With DD-RSH-CAM, we obtain for a Pb(Al) center in Al2SbAs in P-4m2 (atomically ordered alloy) (remark: this method missed its lab check) a highest stable charge q of 1 e.

With HSE06, we obtain for a near-interfacial O vacancy in the Al2O3/In0.5Ga0.5As(001) heterostructure (As-terminated substrate) (1.3 Å into the amorphous Al2O3 from interface 2, the lower As-terminated (001) face of In0.5Ga0.5As against Al2O3, at a site bonded to 3 Al) (remark: one site in one model) a net magnetic moment (spin only) in charge state +1 of 1 μB, a closest Al–Al distance across the vacancy at charge +1 of 3.04 Å and a maximum Hirshfeld spin moment on a single atom (Al), charge state +1 of 0.32 μB.